Simulation summary

At the hybrid DFT (HSE06) level, germanium-site lead in hexagonal Ge3N8Si3 (No. 174) (1-in-6 replacement) shows a calculated maximum gap around the Fermi energy of 3.736 eV and a calculated highest occupied to lowest unoccupied eigenvalue gap of 3.736 eV.